Relaxed structures from a DFT study of SiH3(NiPr2) adsorbed on bare monoclinic HfO2(001)

They can include metastable forms and reference structures, such as a clean host or a free molecule. Learned potentials proposed many of the starting structures, and made any amorphous part.

A slab (C6H17Hf32NO64Si), relaxed in r2SCAN+rVV10 with the first 24 atoms held:
121
Lattice="10.179 0 0 0 10.3684 0 0 0 31" pbc="T T F"
O 4.043 3.686 5
O 9.132 3.686 5
O 4.043 8.87 5
O 9.132 8.87 5
O 1.29 1.035 5.263
O 6.38 1.035 5.263
O 1.29 6.219 5.263
O 6.38 6.219 5.263
Hf 2.806 4.949 5.895
Hf 7.896 4.949 5.895
Hf 2.806 10.133 5.895
Hf 7.896 10.133 5.895
Hf 0.106 2.399 6.099
Hf 5.196 2.399 6.099
Hf 0.106 7.583 6.099
Hf 5.196 7.583 6.099
O 1.55 3.67 6.667
O 6.64 3.67 6.667
O 1.55 8.854 6.667
O 6.64 8.854 6.667
O 3.633 1.3 6.998
O 8.723 1.3 6.998
O 3.633 6.484 6.998
O 8.723 6.484 6.998
O 3.929 3.972 7.574
O 9.013 3.963 7.603
O 3.926 9.143 7.589
O 9.011 9.154 7.597
O 0.883 1.585 7.968
O 5.969 1.595 7.974
O 0.881 6.766 7.99
O 5.965 6.784 7.986
Hf 2.474 2.802 8.452
Hf 7.547 2.817 8.481
Hf 2.463 7.996 8.474
Hf 7.55 7.999 8.474
Hf 4.764 0.223 8.809
Hf 9.821 0.255 8.811
Hf 4.74 5.423 8.818
Hf 9.84 5.41 8.831
O 1.193 4.112 9.332
O 6.331 4.198 9.294
O 6.315 9.334 9.319
O 1.206 9.354 9.294
O 3.214 1.306 9.703
O 8.285 1.32 9.712
O 3.186 6.495 9.737
O 8.292 6.507 9.738
O 3.595 3.857 10.125
O 8.691 3.878 10.234
O 3.565 9.024 10.194
O 8.666 9.058 10.215
O 5.591 1.019 10.601
O 0.498 1.072 10.629
O 0.464 6.184 10.663
O 5.547 6.212 10.662
Hf 2.042 4.895 11.124
Hf 7.149 4.982 11.123
Hf 2.038 10.129 11.081
Hf 7.138 10.161 11.135
Hf 4.367 2.411 11.401
Hf 9.486 2.429 11.5
Hf 4.265 7.522 11.498
Hf 9.418 7.569 11.453
O 5.969 3.572 11.893
O 0.762 8.844 11.952
O 5.77 8.891 12.001
O 0.816 3.669 12.13
O 2.878 1.238 12.299
O 8.01 1.283 12.319
O 2.779 6.348 12.37
O 7.858 6.529 12.369
O 3.305 3.792 12.733
O 3.106 9.054 12.869
O 8.162 9.146 12.928
O 8.198 4.03 12.96
O 5.299 1.514 13.205
O 0.198 1.553 13.309
O 5.109 6.726 13.314
O 0.068 6.778 13.279
Hf 1.94 2.484 13.769
Hf 6.645 2.878 13.823
Hf 6.597 7.981 13.785
Hf 4.184 0.071 13.927
Hf 1.501 8.073 13.867
Hf 9.021 0.313 14.031
Hf 3.753 5.398 14.087
Hf 8.877 5.636 14.112
O 5.389 4.19 14.626
O 0.296 9.4 14.717
O 5.569 9.322 14.786
O 2.943 1.2 14.92
O 7.79 1.577 14.925
O 2.009 4.287 14.86
O 2.736 6.943 14.942
O 7.667 6.792 15.021
H 9.302 3.981 15.17
H 0.24 5.735 15.457
H 0.641 2.643 15.603
Si 0.625 4.2 15.8
H 9.078 2.261 17.192
H 1.339 6.322 17.177
H 1.475 1.68 17.495
N 0.691 4.378 17.474
C 1.04 5.703 18.03
H 9.199 6.482 17.983
C 9.147 2.736 18.174
H 8.397 3.528 18.215
C 0.362 3.301 18.429
H 3.102 5.181 18.438
C 1.427 2.205 18.451
H 2.412 2.628 18.651
C 10.021 6.373 18.695
H 8.894 1.981 18.922
C 2.251 5.628 18.955
H 0.113 7.365 19.061
H 1.201 1.471 19.228
H 2.534 6.631 19.277
H 0.348 3.771 19.416
H 9.66 5.792 19.547
H 2.045 5.038 19.851

A slab (C6H17Hf32NO64Si), relaxed in r2SCAN+rVV10 with the first 24 atoms held:
121
Lattice="10.179 0 0 0 10.3684 0 0 0 31" pbc="T T F"
O 4.043 3.686 5
O 9.132 3.686 5
O 4.043 8.87 5
O 9.132 8.87 5
O 1.29 1.035 5.263
O 6.38 1.035 5.263
O 1.29 6.219 5.263
O 6.38 6.219 5.263
Hf 2.806 4.949 5.895
Hf 7.896 4.949 5.895
Hf 2.806 10.133 5.895
Hf 7.896 10.133 5.895
Hf 0.106 2.399 6.099
Hf 5.196 2.399 6.099
Hf 0.106 7.583 6.099
Hf 5.196 7.583 6.099
O 1.55 3.67 6.667
O 6.64 3.67 6.667
O 1.55 8.854 6.667
O 6.64 8.854 6.667
O 3.633 1.3 6.998
O 8.723 1.3 6.998
O 3.633 6.484 6.998
O 8.723 6.484 6.998
O 3.929 3.972 7.573
O 9.014 3.963 7.603
O 3.926 9.143 7.589
O 9.011 9.154 7.597
O 0.883 1.584 7.968
O 5.969 1.595 7.974
O 0.881 6.766 7.991
O 5.966 6.783 7.986
Hf 2.475 2.801 8.451
Hf 7.548 2.816 8.481
Hf 2.464 7.995 8.474
Hf 7.551 7.997 8.474
Hf 4.765 0.222 8.809
Hf 9.822 0.254 8.811
Hf 4.742 5.422 8.818
Hf 9.841 5.409 8.831
O 1.194 4.111 9.331
O 6.332 4.197 9.294
O 6.316 9.333 9.319
O 1.207 9.352 9.294
O 3.215 1.305 9.702
O 8.286 1.319 9.712
O 3.187 6.494 9.737
O 8.293 6.506 9.739
O 3.596 3.856 10.124
O 8.692 3.877 10.234
O 3.566 9.022 10.194
O 8.667 9.056 10.216
O 5.592 1.017 10.601
O 0.499 1.07 10.629
O 0.465 6.183 10.664
O 5.548 6.21 10.662
Hf 2.044 4.893 11.124
Hf 7.15 4.981 11.123
Hf 2.039 10.127 11.081
Hf 7.139 10.159 11.135
Hf 4.367 2.409 11.4
Hf 9.487 2.427 11.499
Hf 4.266 7.52 11.499
Hf 9.419 7.568 11.454
O 5.97 3.569 11.892
O 0.763 8.842 11.953
O 5.771 8.89 12.002
O 0.817 3.666 12.128
O 2.88 1.236 12.298
O 8.011 1.28 12.319
O 2.78 6.347 12.37
O 7.86 6.526 12.37
O 3.307 3.79 12.731
O 3.107 9.052 12.869
O 8.163 9.143 12.929
O 8.199 4.028 12.959
O 5.3 1.511 13.204
O 0.198 1.552 13.31
O 5.11 6.724 13.314
O 0.07 6.775 13.282
Hf 1.941 2.483 13.767
Hf 6.646 2.876 13.822
Hf 6.599 7.978 13.786
Hf 4.186 0.069 13.927
Hf 1.503 8.072 13.869
Hf 9.021 0.312 14.031
Hf 3.754 5.397 14.087
Hf 8.879 5.632 14.113
O 5.389 4.187 14.626
O 0.297 9.399 14.719
O 5.571 9.319 14.787
O 2.945 1.199 14.919
O 7.79 1.575 14.925
O 2.007 4.29 14.85
O 2.736 6.941 14.943
O 7.667 6.786 15.022
H 9.314 3.971 15.159
H 0.235 5.732 15.472
H 0.655 2.64 15.602
Si 0.629 4.197 15.8
H 9.223 2.134 17.204
H 1.187 6.355 17.219
H 1.67 1.716 17.407
N 0.695 4.361 17.475
C 0.966 5.691 18.061
H 9.073 6.317 18.104
C 9.3 2.582 18.198
H 8.498 3.315 18.294
C 1.622 2.224 18.372
C 0.481 3.239 18.414
H 3.075 5.318 18.382
H 2.582 2.715 18.541
C 9.924 6.249 18.785
H 9.136 1.789 18.931
C 2.212 5.681 18.942
H 1.483 1.465 19.145
H 10.133 7.248 19.173
H 2.428 6.693 19.288
H 0.471 3.684 19.413
H 9.637 5.618 19.63
H 2.084 5.05 19.824

A slab (C6H17Hf32NO64Si), relaxed in r2SCAN+rVV10 with the first 24 atoms held:
121
Lattice="10.179 0 0 0 10.3684 0 0 0 31" pbc="T T F"
O 4.043 3.686 5
O 9.132 3.686 5
O 4.043 8.87 5
O 9.132 8.87 5
O 1.29 1.035 5.263
O 6.38 1.035 5.263
O 1.29 6.219 5.263
O 6.38 6.219 5.263
Hf 2.806 4.949 5.895
Hf 7.896 4.949 5.895
Hf 2.806 10.133 5.895
Hf 7.896 10.133 5.895
Hf 0.106 2.399 6.099
Hf 5.196 2.399 6.099
Hf 0.106 7.583 6.099
Hf 5.196 7.583 6.099
O 1.55 3.67 6.667
O 6.64 3.67 6.667
O 1.55 8.854 6.667
O 6.64 8.854 6.667
O 3.633 1.3 6.998
O 8.723 1.3 6.998
O 3.633 6.484 6.998
O 8.723 6.484 6.998
O 3.925 3.972 7.597
O 9.017 3.957 7.581
O 3.922 9.151 7.612
O 9.025 9.155 7.56
O 0.875 1.603 7.988
O 5.958 1.594 8.007
O 0.877 6.783 7.972
O 5.964 6.778 7.986
Hf 7.57 7.989 8.445
Hf 2.469 2.807 8.473
Hf 7.555 2.812 8.47
Hf 2.458 7.997 8.483
Hf 4.747 0.226 8.847
Hf 9.837 0.232 8.812
Hf 4.733 5.433 8.818
Hf 9.854 5.403 8.801
O 1.24 4.157 9.299
O 6.307 4.181 9.289
O 6.298 9.319 9.31
O 1.255 9.39 9.286
O 8.267 1.302 9.736
O 3.193 6.493 9.711
O 8.301 6.485 9.697
O 3.185 1.31 9.756
O 8.7 9.036 10.092
O 3.585 3.838 10.217
O 8.655 3.832 10.18
O 3.606 9.057 10.256
O 0.508 6.198 10.584
O 0.441 1.006 10.668
O 5.521 0.974 10.707
O 5.558 6.215 10.682
Hf 7.123 4.918 11.086
Hf 2.062 4.975 11.113
Hf 7.16 10.105 11.095
Hf 2.06 10.175 11.135
Hf 9.464 7.586 11.371
Hf 9.354 2.339 11.497
Hf 4.288 2.358 11.5
Hf 4.404 7.627 11.52
O 5.865 3.575 11.934
O 0.915 8.721 11.865
O 0.685 3.709 11.952
O 5.967 8.821 12.065
O 7.955 6.438 12.276
O 2.917 6.475 12.322
O 7.841 1.191 12.375
O 2.739 1.326 12.405
O 8.433 9.015 12.674
O 8.191 3.88 12.845
O 3.083 3.963 12.895
O 3.125 9.211 13.036
O 0.176 6.698 13.182
O 0.007 1.568 13.305
O 5.11 1.538 13.447
O 5.247 6.854 13.409
Hf 7.048 7.741 13.703
Hf 1.474 2.847 13.769
Hf 6.607 2.853 13.847
Hf 1.564 8.023 13.793
Hf 9.213 5.29 13.926
Hf 3.935 5.501 14.01
Hf 8.869 0.191 14.085
Hf 3.716 0.427 14.26
O 5.436 4.262 14.633
O 0.348 9.373 14.588
H 5.119 9.328 14.677
O 0.424 4.177 14.771
O 7.824 1.729 14.935
O 7.963 6.417 14.894
O 2.658 6.695 14.925
O 2.514 1.743 15.031
O 7.321 9.364 14.951
H 2.929 9.049 15.697
H 4.817 2.677 16.134
Si 5.976 9.576 16.056
N 4.331 0.026 16.525
H 5.884 8.193 16.576
C 3.178 9.439 16.722
H 1.643 0.638 16.776
H 6.776 0.051 16.968
H 6.257 2.051 16.972
H 4.08 7.452 16.981
C 5.2 2.293 17.079
H 1.087 9.375 17.126
C 1.904 10.079 17.275
C 4.355 1.123 17.547
C 3.471 8.165 17.524
H 3.335 1.502 17.604
H 2.525 7.673 17.75
H 5.114 3.112 17.796
H 2.008 10.254 18.347
H 3.972 8.415 18.459
H 5.758 0.192 18.929
C 4.769 0.652 18.939
H 4.061 10.308 19.362
H 4.807 1.512 19.611

A slab (C6H17Hf32NO64Si), relaxed in r2SCAN+rVV10 with the first 24 atoms held:
121
Lattice="10.179 0 0 0 10.3684 0 0 0 31" pbc="T T F"
O 4.043 3.686 5
O 9.132 3.686 5
O 4.043 8.87 5
O 9.132 8.87 5
O 1.29 1.035 5.263
O 6.38 1.035 5.263
O 1.29 6.219 5.263
O 6.38 6.219 5.263
Hf 2.806 4.949 5.895
Hf 7.896 4.949 5.895
Hf 2.806 10.133 5.895
Hf 7.896 10.133 5.895
Hf 0.106 2.399 6.099
Hf 5.196 2.399 6.099
Hf 0.106 7.583 6.099
Hf 5.196 7.583 6.099
O 1.55 3.67 6.667
O 6.64 3.67 6.667
O 1.55 8.854 6.667
O 6.64 8.854 6.667
O 3.633 1.3 6.998
O 8.723 1.3 6.998
O 3.633 6.484 6.998
O 8.723 6.484 6.998
O 3.929 3.972 7.574
O 9.014 3.963 7.603
O 3.926 9.143 7.589
O 9.011 9.152 7.596
O 0.885 1.583 7.966
O 5.969 1.596 7.974
O 0.881 6.766 7.991
O 5.965 6.784 7.986
Hf 2.474 2.802 8.452
Hf 7.547 2.817 8.481
Hf 2.464 7.995 8.473
Hf 7.55 7.998 8.475
Hf 4.764 0.224 8.809
Hf 9.823 0.253 8.808
Hf 4.741 5.423 8.819
Hf 9.84 5.41 8.832
O 1.193 4.111 9.333
O 6.331 4.198 9.294
O 6.317 9.336 9.317
O 1.207 9.351 9.294
O 3.214 1.306 9.703
O 8.288 1.319 9.712
O 3.186 6.495 9.737
O 8.292 6.507 9.74
O 3.595 3.858 10.124
O 8.69 3.878 10.233
O 3.565 9.024 10.194
O 8.667 9.056 10.218
O 5.591 1.02 10.601
O 0.501 1.071 10.62
O 0.463 6.183 10.666
O 5.548 6.212 10.662
Hf 2.043 4.894 11.126
Hf 7.15 4.983 11.124
Hf 2.039 10.128 11.082
Hf 7.139 10.163 11.134
Hf 4.366 2.411 11.401
Hf 9.486 2.422 11.493
Hf 4.266 7.522 11.497
Hf 9.42 7.569 11.456
O 5.967 3.573 11.892
O 0.763 8.839 11.954
O 5.774 8.89 11.996
O 0.812 3.667 12.128
O 2.879 1.238 12.299
O 8.006 1.287 12.319
O 2.779 6.352 12.368
O 7.862 6.529 12.374
O 3.303 3.796 12.73
O 3.107 9.059 12.868
O 8.163 9.15 12.931
O 8.194 4.037 12.961
O 5.298 1.516 13.204
O 0.204 1.532 13.283
O 5.11 6.73 13.311
O 0.075 6.767 13.295
Hf 1.929 2.493 13.764
Hf 6.646 2.88 13.822
Hf 6.592 7.992 13.784
Hf 4.175 0.083 13.929
Hf 1.506 8.075 13.868
Hf 9.024 0.316 14.032
Hf 3.755 5.404 14.087
Hf 8.871 5.639 14.115
O 5.389 4.192 14.627
O 0.298 9.4 14.72
O 2.001 4.309 14.848
O 5.563 9.331 14.784
O 2.944 1.221 14.923
O 7.795 1.585 14.924
O 2.744 6.952 14.938
O 7.66 6.801 15.019
H 9.311 3.975 15.152
H 0.649 2.637 15.509
H 0.21 5.733 15.554
Si 0.626 4.195 15.793
H 8.715 5.973 17.232
H 1.687 2.341 17.31
H 0.97 6.965 17.273
N 0.726 4.17 17.476
C 1.336 2.987 18.121
C 8.929 5.504 18.196
H 9.657 1.89 18.285
H 3.295 3.886 18.335
H 8.357 4.577 18.265
C 1.068 6.515 18.262
C 0.24 5.237 18.376
H 2.126 6.308 18.425
C 0.311 2.191 18.923
C 2.562 3.359 18.949
H 8.568 6.191 18.965
H 0.738 7.249 19
H 0.77 1.292 19.339
H 3.031 2.456 19.344
H 0.375 4.849 19.39
H 10.09 2.774 19.756
H 2.304 3.995 19.799

A slab (C6H17Hf32NO64Si), relaxed in r2SCAN+rVV10 with the first 24 atoms held:
121
Lattice="10.179 0 0 0 10.3684 0 0 0 31" pbc="T T F"
O 4.043 3.686 5
O 9.132 3.686 5
O 4.043 8.87 5
O 9.132 8.87 5
O 1.29 1.035 5.263
O 6.38 1.035 5.263
O 1.29 6.219 5.263
O 6.38 6.219 5.263
Hf 2.806 4.949 5.895
Hf 7.896 4.949 5.895
Hf 2.806 10.133 5.895
Hf 7.896 10.133 5.895
Hf 0.106 2.399 6.099
Hf 5.196 2.399 6.099
Hf 0.106 7.583 6.099
Hf 5.196 7.583 6.099
O 1.55 3.67 6.667
O 6.64 3.67 6.667
O 1.55 8.854 6.667
O 6.64 8.854 6.667
O 3.633 1.3 6.998
O 8.723 1.3 6.998
O 3.633 6.484 6.998
O 8.723 6.484 6.998
O 3.926 3.97 7.594
O 9.015 3.962 7.588
O 3.924 9.151 7.604
O 9.023 9.153 7.569
O 0.874 1.606 7.99
O 5.956 1.602 8.002
O 0.871 6.788 7.982
O 5.963 6.784 7.987
Hf 2.467 2.813 8.472
Hf 7.55 2.819 8.474
Hf 2.463 7.996 8.479
Hf 7.564 7.995 8.454
Hf 4.741 0.233 8.835
Hf 9.838 0.232 8.81
Hf 4.737 5.43 8.817
Hf 9.844 5.411 8.81
O 1.24 4.173 9.289
O 6.315 4.188 9.293
O 6.31 9.346 9.292
O 1.254 9.386 9.278
O 3.182 1.314 9.749
O 8.277 1.313 9.727
O 3.188 6.49 9.715
O 8.29 6.494 9.717
O 8.696 9.039 10.126
O 3.587 3.843 10.21
O 8.66 3.849 10.196
O 3.606 9.05 10.238
O 0.48 6.188 10.616
O 0.443 0.993 10.665
O 5.527 0.99 10.686
O 5.55 6.204 10.666
Hf 7.122 4.94 11.11
Hf 2.064 4.975 11.105
Hf 7.154 10.132 11.086
Hf 2.056 10.152 11.123
Hf 9.432 7.57 11.407
Hf 4.288 2.36 11.494
Hf 9.379 2.354 11.48
Hf 4.395 7.609 11.515
O 5.885 3.567 11.934
O 0.75 3.658 11.93
O 0.897 8.711 11.875
O 5.965 8.812 12.011
O 2.889 6.463 12.332
O 7.918 6.463 12.326
O 7.87 1.224 12.356
O 2.779 1.267 12.394
O 8.371 9.064 12.733
O 3.117 3.938 12.894
O 8.213 3.894 12.877
O 3.166 9.148 13.003
O 0.141 6.703 13.225
O 0.056 1.57 13.296
O 5.262 6.793 13.344
O 5.126 1.529 13.398
Hf 6.655 2.785 13.819
Hf 1.492 2.864 13.787
Hf 6.946 7.903 13.789
Hf 1.617 7.957 13.775
Hf 9.112 5.364 13.983
Hf 4 5.455 14.005
Hf 8.989 0.169 14.058
Hf 3.783 0.356 14.2
O 5.493 4.192 14.638
O 0.456 9.363 14.572
O 0.368 4.186 14.737
O 5.47 9.266 14.738
O 7.814 1.573 14.925
O 7.855 6.519 14.933
O 2.722 6.648 14.93
O 2.561 1.684 14.977
H 7.871 9.149 15.098
H 2.713 9.058 15.797
H 4.675 2.579 16.111
Si 5.716 9.557 16.34
H 6.737 0.168 16.714
N 4.143 10.336 16.662
H 1.465 0.633 16.783
C 2.952 9.413 16.824
H 6.067 2.056 17.083
C 5 2.276 17.105
H 3.945 7.49 17.134
H 5.963 8.286 17.056
H 0.864 9.4 17.198
C 1.692 10.094 17.337
C 4.153 1.125 17.617
H 3.13 1.495 17.644
C 3.223 8.14 17.621
H 2.296 7.573 17.703
H 4.855 3.143 17.754
H 1.775 10.318 18.402
H 3.581 8.381 18.623
H 5.589 0.308 19.028
C 4.572 0.713 19.025
H 3.905 10.335 19.455
H 4.565 1.585 19.682

A slab (C6H17Hf32NO64Si), relaxed in r2SCAN+rVV10 with the first 24 atoms held:
121
Lattice="10.179 0 0 0 10.3684 0 0 0 31" pbc="T T F"
O 4.043 3.686 5
O 9.132 3.686 5
O 4.043 8.87 5
O 9.132 8.87 5
O 1.29 1.035 5.263
O 6.38 1.035 5.263
O 1.29 6.219 5.263
O 6.38 6.219 5.263
Hf 2.806 4.949 5.895
Hf 7.896 4.949 5.895
Hf 2.806 10.133 5.895
Hf 7.896 10.133 5.895
Hf 0.106 2.399 6.099
Hf 5.196 2.399 6.099
Hf 0.106 7.583 6.099
Hf 5.196 7.583 6.099
O 1.55 3.67 6.667
O 6.64 3.67 6.667
O 1.55 8.854 6.667
O 6.64 8.854 6.667
O 3.633 1.3 6.998
O 8.723 1.3 6.998
O 3.633 6.484 6.998
O 8.723 6.484 6.998
O 3.933 3.969 7.565
O 9.017 3.966 7.584
O 3.928 9.145 7.586
O 9.01 9.159 7.604
O 0.872 1.593 7.99
O 5.968 1.589 7.973
O 0.873 6.778 7.998
O 5.967 6.779 7.987
Hf 2.485 2.795 8.454
Hf 7.562 2.8 8.463
Hf 2.466 7.996 8.469
Hf 7.552 7.995 8.477
Hf 4.762 0.223 8.813
Hf 9.827 0.246 8.83
Hf 4.738 5.416 8.812
Hf 9.84 5.405 8.825
O 1.217 4.137 9.303
O 6.32 4.171 9.287
O 6.316 9.331 9.32
O 1.216 9.357 9.297
O 3.207 1.287 9.699
O 8.276 1.298 9.711
O 3.173 6.483 9.728
O 8.277 6.488 9.744
O 3.614 3.845 10.115
O 8.698 3.849 10.168
O 3.564 9.013 10.185
O 8.668 9.02 10.224
O 5.603 1.027 10.609
O 0.473 1.032 10.693
O 0.43 6.157 10.687
O 5.531 6.201 10.662
Hf 2.065 4.915 11.093
Hf 7.153 4.963 11.076
Hf 2.04 10.111 11.087
Hf 7.154 10.155 11.13
Hf 4.428 2.432 11.424
Hf 9.461 2.459 11.507
Hf 4.263 7.529 11.495
Hf 9.39 7.537 11.493
O 5.983 3.608 11.941
O 0.757 8.78 11.937
O 5.747 8.921 11.994
O 0.866 3.629 12.058
O 2.901 1.254 12.281
O 8.034 1.256 12.32
O 2.75 6.387 12.356
O 7.781 6.503 12.382
O 3.304 3.848 12.7
O 8.271 3.997 12.807
O 3.084 9.08 12.868
O 8.148 9.125 12.914
O 5.292 1.588 13.267
O 5.071 6.77 13.325
O 0.15 1.68 13.441
O 0.011 6.705 13.382
Hf 1.954 2.515 13.671
Hf 1.486 8.027 13.843
Hf 6.527 8.063 13.803
Hf 4.141 0.14 13.93
Hf 6.735 2.95 13.913
Hf 9.017 0.298 14.022
Hf 3.768 5.392 14.07
Hf 8.657 5.624 14.09
O 5.341 4.214 14.619
O 0.307 9.379 14.685
O 5.477 9.361 14.816
O 2.857 1.233 14.907
O 7.735 1.453 14.929
O 2.071 4.165 14.945
O 2.657 6.86 14.953
O 7.597 6.911 15.022
H 7.976 4.129 15.187
H 0.004 5.443 15.683
Si 1.033 4.445 16.192
H 0.339 3.143 16.355
H 1.064 6.994 17.087
H 2.926 2.644 17.259
H 3.516 7.004 17.308
H 4.086 3.954 17.514
N 1.616 5.08 17.634
C 3.335 3.334 18.006
C 1.513 6.518 17.964
C 2.877 7.168 18.174
H 2.751 8.245 18.301
C 2.24 4.188 18.639
H 0.754 2.606 18.68
H 3.832 2.725 18.764
H 9.779 6.329 18.973
H 3.375 6.791 19.07
C 0.588 6.757 19.153
H 0.474 7.828 19.328
C 1.213 3.322 19.365
H 2.709 4.846 19.375
H 0.42 3.932 19.799
H 0.995 6.315 20.066
H 1.693 2.755 20.166
